Simulation summary

Os (P63/mmc), under [10-10] uniaxial tensile stress
functional: DFT-PBEsol
remark: the same calculation in r2SCAN missed its lab check; in r2SCAN an instability sets in before the peak
ideal tensile strength σ_ideal at the first Cauchy stress maximum: 54.0 GPa

InP (F-43m), ordered alloy with N on 1 of 8 P sites, neutral In8P7N cell of symmetry F-43m, in tension along [111], other stresses relaxed
functional: RPBE
remark: not checked against measurements; the structure may change to another form before the highest stress; the functionals may not fail in the same way; earlier instabilities weren't tested; the guest probably rearranges at a first, lower peak
ideal tensile strength (a later, higher peak of the true stress): 7.30 GPa

a perfect crystal of fcc Cu, pulled normal to (114) at 0 K with the lateral lattice held and no shear, in its smallest cell, which allows no slip
functional: RPBE
remark: not checked against measurements
theoretical tensile strength (peak normal stress): 18.1 GPa

fcc Al Σ9 (221)/[1-10] symmetric tilt GB with Hg substituted for Al, mercury at an areal density of one atom per 0.48 nm² of interface, tensile loading normal to the interface at 0 K, no transverse strain allowed, 80-site bicrystal with a minimum width of 5.6 Å and interfaces 14 Å apart
functional: RPBE
remark: not checked against measurements; usually a few % past an instability
theoretical tensile strength (peak normal stress): 6.2 GPa

Ga2O3 (R-3c), corundum-type structure, in tension along [2-1-10], other stresses relaxed
functional: DFT-PBEsol
remark: the same calculation in r2SCAN missed its lab check; in r2SCAN an instability sets in before the peak
ideal tensile strength σ_ideal at the first Cauchy stress maximum: 24.3 GPa

perfect crystal of hcp Ru, uniaxial tension normal to (10-11) at 0 K, lateral lattice fixed, no shear, minimal cell (slip suppressed)
functional: RPBE
remark: not checked against measurements
theoretical tensile strength (peak normal stress): 41.6 GPa

ZnSe (F-43m), in tension along [110], other stresses relaxed
functional: HSE06 on r2SCAN geometries
remark: the same calculation in r2SCAN missed its lab check
estimated ideal tensile strength σ_ideal at the r2SCAN peak-stress strain: 9.99 GPa

GaSb (F-43m), in tension along [100], other stresses relaxed
functional: DFT-PBEsol
remark: the same calculation in r2SCAN missed its lab check
ideal tensile strength σ_ideal at the first Cauchy stress maximum: 11.7 GPa

AlAs (F-43m), stretched along [100] with all other stress components relaxed to a constant 2 GPa hydrostatic tension, stress and strain in excess of their hydrostatic values
functional: DFT-r2SCAN
remark: not checked against measurements
ideal tensile strength σ_ideal at the first Cauchy stress maximum: 24.0 GPa
critical engineering strain εc at peak tensile stress: 35 %

interstitial N at the Σ5 (310)[001] symmetric tilt grain boundary in bcc Mo, nitrogen at an areal density of one atom per 0.31 nm² of interface, tensile loading normal to the interface at 0 K, no transverse strain allowed, 52-site bicrystal with a minimum width of 5.2 Å and interfaces 13 Å apart
functional: DFT-PBEsol
remark: not checked against measurements; a rearranged structure's, as it gave way in part first, so it may depend much on the loading steps; usually a few % past an instability
theoretical tensile strength (peak normal stress): 29.4 GPa

TiO2 (I41/amd), anatase, uniaxial-stress tensile loading along [001]
functional: DFT-r2SCAN
remark: this method missed its lab check; in r2SCAN an instability sets in before the peak
ideal tensile strength σ_ideal at the first Cauchy stress maximum: 17.8 GPa
normalised ideal strength σid/E: 0.147

TiN (Fm-3m), ordered alloy with Ir on 1 of 8 Ti sites, neutral Ti7IrN8 cell of symmetry Fm-3m, in tension along [100], other stresses relaxed
functional: DFT-PBEsol
remark: not checked against measurements; earlier instabilities weren't tested; the pure host has one before its peak
ideal tensile strength σ_ideal at the first Cauchy stress maximum: 26.1 GPa
critical engineering strain εc at peak tensile stress: 22.5 %
ideal tensile strength change (σ_alloy − σ_host)/σ_host: -26.5 %

ScN (Fm-3m), under [111] uniaxial tensile stress
functional: DFT-r2SCAN
remark: this method missed its lab check; in r2SCAN an instability sets in before the peak
ideal tensile strength σ_ideal at the first Cauchy stress maximum: 92.7 GPa
normalised ideal strength σid/E: 0.220

Ti5Si3 (P63/mcm), Mn5Si3 structure, under uniaxial tensile stress along [10-10]
functional: DFT-PBEsol
remark: the same calculation in r2SCAN missed its lab check; in r2SCAN an instability sets in before the peak
ideal tensile strength σ_ideal at the first Cauchy stress maximum: 29.9 GPa

Ni (Fm-3m), under [111] uniaxial tensile stress
functional: DFT-PBEsol
remark: this method missed its lab check; in PBEsol an instability sets in before the peak
ideal tensile strength σ_ideal at the first Cauchy stress maximum: 38.9 GPa
normalised ideal strength σid/E: 0.105

Ge (Fd-3m), ordered alloy with Se on 1 of 16 Ge sites, neutral Ge15Se cell of symmetry F-43m, in tension along [111], other stresses relaxed
functional: DFT-r2SCAN
remark: not checked against measurements; earlier instabilities weren't tested
ideal tensile strength σ_ideal at the first Cauchy stress maximum: 10.2 GPa
critical engineering strain εc at peak tensile stress: 17.5 %
ideal tensile strength change (σ_alloy − σ_host)/σ_host: -29.7 %

the Σ3 (112)[1-10] symmetric tilt grain boundary in fcc Ir, pulled along its normal at 0 K with the lateral lattice held, 32-site bicrystal 2.7 Å across at its narrowest with boundaries 13 Å apart, 450 eV cutoff
functional: DFT-PBEsol
remark: not checked against measurements; usually a few % past an instability
theoretical tensile strength (peak normal stress): 39.2 GPa

perfect crystal of CsCl-type RuAl, uniaxial tension normal to (111) at 0 K, lateral lattice fixed, no shear, minimal cell (slip suppressed)
functional: DFT-r2SCAN
remark: not checked against measurements; a magnetic state lies lower at the highest stress
theoretical tensile strength (peak normal stress): 33.3 GPa

CoAl (Pm-3m), stretched along [111] with all other stress components relaxed to a constant 2 GPa hydrostatic tension, stress and strain in excess of their hydrostatic values
functional: RPBE
remark: not checked against measurements
ideal tensile strength σ_ideal at the first Cauchy stress maximum: 24.5 GPa
critical engineering strain εc at peak tensile stress: 25 %

ZrB2 (P6/mmm), AlB2 structure, under uniaxial tensile stress along [0001]
functional: DFT-PBEsol
remark: the same calculation in r2SCAN missed its lab check
ideal tensile strength σ_ideal at the first Cauchy stress maximum: 58.0 GPa

KTaO3 (Pm-3m), cubic perovskite structure, stretched along [111] with the remaining stresses relaxed to zero
functional: DFT-PBEsol
remark: the same calculation in r2SCAN missed its lab check; in r2SCAN an instability sets in before the peak
ideal tensile strength σ_ideal at the first Cauchy stress maximum: 72.6 GPa

CuAl2 (I4/mcm), C16-type, [100] tensile loading, transverse and shear stresses relaxed
functional: DFT-r2SCAN
remark: this method missed its lab check
ideal tensile strength σ_ideal at the first Cauchy stress maximum: 11.9 GPa
normalised ideal strength σid/E: 0.074

BP (F-43m), in tension along [111], other stresses relaxed
functional: HSE06 on r2SCAN geometries
remark: the same calculation in r2SCAN missed its lab check
estimated ideal tensile strength σ_ideal at the r2SCAN peak-stress strain: 39.5 GPa

SnO2 (P42/mnm), rutile-type structure, uniaxial tension along [110], other stresses relaxed
functional: DFT-PBEsol
remark: the same calculation in r2SCAN missed its lab check; in r2SCAN an instability sets in before the peak
ideal tensile strength σ_ideal at the first Cauchy stress maximum: 24.2 GPa